Calculated properties

formula; space group; case; method; result
Al3InP3Sb; Pmm2; +3% (001) biaxial strain, out-of-plane dimension fixed; DFT (LDA); lowest optical phonon at the zone centre (negative if imaginary) 64.83 cm⁻¹
delafossite cuprous ferrite; R-3m; -; DFT-r2SCAN; lowest optical phonon at the zone centre (negative if imaginary) 127.1 cm⁻¹
Al3GaN4; R3m; at the lattice parameters of InAl3N4; DFT-r2SCAN; "lowest optical phonon at the zone centre (negative if imaginary) 131.3 cm⁻¹; mean electronic relative permittivity 4.735; long-wavelength refractive index (mean over directions) 2.176; birefringence (extraordinary less ordinary index) 0.011"
Al2IClBr4; P1; -; PET-OMat-S+D3(BJ) (machine-learned potential); lowest optical phonon at the zone centre (negative if imaginary) 61.96 cm⁻¹